optB86b-vdW on r2SCAN geometries run on orthorhombic dimolybdenum carbide (space group Pbcn), Rh diffusion by exchange with a vacancy, on Mo's site, paired with a vacancy of Mo, axes a < c < b, rich limits set by the pure elements or spontaneous vacancies, ignoring other compounds (remark: the same calculation in r2SCAN missed its lab check; diffusion in real samples may be far faster) finished: Mo-rich activation energy for diffusion via equilibrium vacancies = 5.14 eV, C-rich activation energy for diffusion via equilibrium vacancies = 4.86 eV
optB86b-vdW on r2SCAN geometries run on cubic rhodium aluminide (space group Pm3̄m), Cd diffusion by exchange with a vacancy, on Rh's site, paired with a vacancy of Rh, rich limits set by the pure elements or spontaneous vacancies, ignoring other compounds (remark: the same calculation in r2SCAN missed its lab check; may not be converged with the cell's size; an upper bound; diffusion in real samples may be far faster) finished: Rh-rich activation energy for diffusion via equilibrium vacancies = 4.81 eV, Al-rich activation energy for diffusion via equilibrium vacancies = 3.08 eV
r2SCAN run on cubic trinickel silicide (space group Pm3̄m), K diffusion by exchange with a vacancy, on Ni's site, paired with a vacancy of Ni, rich limits set by the pure elements or spontaneous vacancies, ignoring other compounds (remark: this method missed its lab check; diffusion in real samples may be far faster) finished: Ni-rich activation energy for diffusion via equilibrium vacancies = 2.07 eV, Si-rich activation energy for diffusion via equilibrium vacancies = 1.49 eV
r2SCAN run on cubic Mo₃Al (space group Pm3̄n), Nb diffusion by exchange with a vacancy, on Mo's site, paired with a vacancy of Mo, rich limits set by the pure elements or spontaneous vacancies, ignoring other compounds (remark: this method missed its lab check; an upper bound; diffusion in real samples may be far faster) finished: Mo-rich activation energy for diffusion via equilibrium vacancies = 6.85 eV, Al-rich activation energy for diffusion via equilibrium vacancies = 6.50 eV
r2SCAN run on hexagonal Ti₂AlC (space group P6₃/mmc), Ge diffusion by exchange with a vacancy, on Al's site, paired with a vacancy of Al (remark: this method missed its lab check; diffusion in real samples may be far faster) finished: diffusion activation energy at the equilibrium vacancy concentration, bulk Al reference = 3.81 eV
PBEsol on r2SCAN geometries run on W2C (space group P-31m), Rh migration by the vacancy mechanism, on W's site, paired with a vacancy of W, rich limits set by the pure elements or spontaneous vacancies, ignoring other compounds (remark: the same calculation in r2SCAN missed its lab check; diffusion in real samples may be far faster) finished: W-rich activation energy for diffusion via equilibrium vacancies = 4.51 eV, C-rich activation energy for diffusion via equilibrium vacancies = 4.41 eV
optB86b-vdW on r2SCAN geometries run on cubic trimolybdenum silicide (space group Pm3̄n), Ca diffusion by exchange with a vacancy, on Mo's site, paired with a vacancy of Mo, rich limits set by the pure elements or spontaneous vacancies, ignoring other compounds (remark: the same calculation in r2SCAN missed its lab check; diffusion in real samples may be far faster) finished: Mo-rich activation energy for diffusion via equilibrium vacancies = 4.67 eV, Si-rich activation energy for diffusion via equilibrium vacancies = 4.26 eV
PBEsol on r2SCAN geometries run on tetragonal iridium dioxide (space group P4₂/mnm), Sn diffusion by exchange with a vacancy, on Ir's site, paired with a vacancy of Ir, rich limits set by the pure elements or spontaneous vacancies, ignoring other compounds (remark: the same calculation in r2SCAN missed its lab check; a structure wasn't relaxed in its final electronic state; diffusion in real samples may be far faster) finished: Ir-rich activation energy for diffusion via equilibrium vacancies = 7.68 eV, O-rich activation energy for diffusion via equilibrium vacancies = 5.02 eV
PBEsol on r2SCAN geometries run on hexagonal tantalum mononitride (space group P6̄m2), Mn diffusion by exchange with a vacancy, on N's site, paired with a vacancy of N, rich limits set by the pure elements or spontaneous vacancies, ignoring other compounds (remark: the same calculation in r2SCAN missed its lab check; diffusion in real samples may be far faster) finished: Ta-rich activation energy for diffusion via equilibrium vacancies = 5.27 eV, N-rich activation energy for diffusion via equilibrium vacancies = 7.94 eV
optB86b-vdW on r2SCAN geometries run on trigonal Ni₂Al₃ (space group P3̄m1), La diffusion by exchange with a vacancy, on Al's site, paired with a vacancy of Al, rich limits set by the pure elements or spontaneous vacancies, ignoring other compounds (remark: the same calculation in r2SCAN missed its lab check; diffusion in real samples may be far faster) finished: Ni-rich activation energy for diffusion via equilibrium vacancies = 1.67 eV, Al-rich activation energy for diffusion via equilibrium vacancies = 2.70 eV
optB86b-vdW on r2SCAN geometries run on orthorhombic iridium monosilicide (space group Pnma), Re diffusion by exchange with a vacancy, on Ir's site, paired with a vacancy of Ir, axes b < a < c, rich limits set by the pure elements or spontaneous vacancies, ignoring other compounds (remark: the same calculation in r2SCAN missed its lab check; diffusion in real samples may be far faster) finished: Ir-rich activation energy for diffusion via equilibrium vacancies = 4.31 eV, Si-rich activation energy for diffusion via equilibrium vacancies = 3.01 eV
RPBE on r2SCAN geometries run on cubic ruthenium monosilicide (space group Pm3̄m), Fe diffusion by exchange with a vacancy, on Si's site, paired with a vacancy of Si, rich limits set by the pure elements or spontaneous vacancies, ignoring other compounds (remark: the same calculation in r2SCAN missed its lab check; diffusion in real samples may be far faster) finished: Ru-rich activation energy for diffusion via equilibrium vacancies = 2.85 eV, Si-rich activation energy for diffusion via equilibrium vacancies = 3.32 eV
PBEsol on r2SCAN geometries run on CoSi2 (space group Fm-3m), Ni migration by the vacancy mechanism, starting from Ni on Si's site and a vacancy of Si, whose lowest pair has Ni moved to Co's site, rich limits set by the pure elements or spontaneous vacancies, ignoring other compounds (remark: the same calculation in r2SCAN missed its lab check; an upper bound; a lower path may be missing; diffusion in real samples may be far faster) finished: Co-rich activation energy for diffusion via equilibrium vacancies = 3.08 eV, Si-rich activation energy for diffusion via equilibrium vacancies = 3.95 eV
optB86b-vdW on r2SCAN geometries run on Ti2AlN (space group P63/mmc), Ca migration by the vacancy mechanism, on Al's site, paired with a vacancy of Al (remark: the same calculation in r2SCAN missed its lab check; diffusion in real samples may be far faster) finished: diffusion activation energy at the equilibrium vacancy concentration, bulk Al reference = 3.67 eV
optB86b-vdW on r2SCAN geometries run on hexagonal molybdenum monocarbide (space group P6̄m2), Mg diffusion by exchange with a vacancy, on Mo's site, paired with a vacancy of Mo, rich limits set by the pure elements or spontaneous vacancies, ignoring other compounds (remark: the same calculation in r2SCAN missed its lab check; diffusion in real samples may be far faster) finished: Mo-rich activation energy for diffusion via equilibrium vacancies = 8.48 eV, C-rich activation energy for diffusion via equilibrium vacancies = 8.03 eV
PBEsol on r2SCAN geometries run on cubic ScAl (space group Pm3̄m), Mn diffusion by exchange with a vacancy, on Al's site, paired with a vacancy of Al, rich limits set by the pure elements or spontaneous vacancies, ignoring other compounds (remark: the same calculation in r2SCAN missed its lab check; the whole cell distorts, so it may depend on the cell's size; an upper bound; diffusion in real samples may be far faster) finished: Sc-rich activation energy for diffusion via equilibrium vacancies = 3.34 eV, Al-rich activation energy for diffusion via equilibrium vacancies = 4.28 eV
r2SCAN run on tetragonal TiTaN₂ (space group I4₁/amd), N-vacancy-assisted migration of N-site Fe, an ordered alloy (remark: this method missed its lab check; diffusion in real samples may be far faster) finished: Ea for diffusion, equilibrium cv, vs. N₂ = 4.14 eV
r2SCAN run on cubic zirconium mononitride (space group Fm3̄m), Bi diffusion by exchange with a vacancy, on N's site, paired with a vacancy of N, rich limits set by the pure elements or spontaneous vacancies, ignoring other compounds (remark: this method missed its lab check; diffusion in real samples may be far faster) finished: Zr-rich activation energy for diffusion via equilibrium vacancies = 2.80 eV, N-rich activation energy for diffusion via equilibrium vacancies = 5.01 eV
r2SCAN run on tetragonal Ru₂Al₃ (space group I4/mmm), W diffusion by exchange with a vacancy, on Al's site, paired with a vacancy of Al, rich limits set by the pure elements or spontaneous vacancies, ignoring other compounds (remark: this method missed its lab check; diffusion in real samples may be far faster) finished: Ru-rich activation energy for diffusion via equilibrium vacancies = 3.50 eV, Al-rich activation energy for diffusion via equilibrium vacancies = 4.77 eV
r2SCAN run on orthorhombic zirconium disilicide (space group Cmcm), Sc diffusion by exchange with a vacancy, on Zr's site, paired with a vacancy of Zr, axes c < a < b, rich limits set by the pure elements or spontaneous vacancies, ignoring other compounds (remark: this method missed its lab check; diffusion in real samples may be far faster) finished: Zr-rich activation energy for diffusion via equilibrium vacancies = 8.26 eV, Si-rich activation energy for diffusion via equilibrium vacancies = 6.68 eV
r2SCAN run on orthorhombic rhodium silicide (space group Pnma), Mo diffusion by exchange with a vacancy, on Rh's site, paired with a vacancy of Rh, axes b < a < c, rich limits set by the pure elements or spontaneous vacancies, ignoring other compounds (remark: this method missed its lab check; an upper bound; diffusion in real samples may be far faster) finished: Rh-rich activation energy for diffusion via equilibrium vacancies = 5.57 eV, Si-rich activation energy for diffusion via equilibrium vacancies = 3.88 eV
RPBE on r2SCAN geometries run on trigonal ditantalum nitride (space group P3̄1m), Bi diffusion by exchange with a vacancy, on Ta's site, paired with a vacancy of Ta, rich limits set by the pure elements or spontaneous vacancies, ignoring other compounds (remark: the same calculation in r2SCAN missed its lab check; diffusion in real samples may be far faster) finished: Ta-rich activation energy for diffusion via equilibrium vacancies = 4.87 eV, N-rich activation energy for diffusion via equilibrium vacancies = 3.70 eV
PBEsol on r2SCAN geometries run on cubic zirconium monocarbide (space group Fm3̄m), Ir diffusion by exchange with a vacancy, on C's site, paired with a vacancy of C, rich limits set by the pure elements or spontaneous vacancies, ignoring other compounds (remark: the same calculation in r2SCAN missed its lab check; diffusion in real samples may be far faster) finished: Zr-rich activation energy for diffusion via equilibrium vacancies = 2.15 eV, C-rich activation energy for diffusion via equilibrium vacancies = 3.12 eV
PBEsol on r2SCAN geometries run on V2AlC (space group P63/mmc), Ge migration by the vacancy mechanism, on Al's site, paired with a vacancy of Al (remark: the same calculation in r2SCAN missed its lab check; diffusion in real samples may be far faster) finished: diffusion activation energy at the equilibrium vacancy concentration, bulk Al reference = 3.55 eV
r2SCAN run on Au (space group Fm-3m), Bi migration by the vacancy mechanism, on Au's site, paired with a vacancy of Au (remark: this method missed its lab check on differences between solutes) finished: Ea for diffusion, equilibrium cv = 0.67 eV, Q at fixed vacancy concentration = 0.24 eV
r2SCAN run on WSi2 (space group I4/mmm), Pd migration by the vacancy mechanism, on W's site, paired with a vacancy of W, rich limits set by the pure elements or spontaneous vacancies, ignoring other compounds (remark: this method missed its lab check; may not be converged with the cell's size; an upper bound; diffusion in real samples may be far faster) finished: W-rich activation energy for diffusion via equilibrium vacancies = 9.82 eV, Si-rich activation energy for diffusion via equilibrium vacancies = 8.89 eV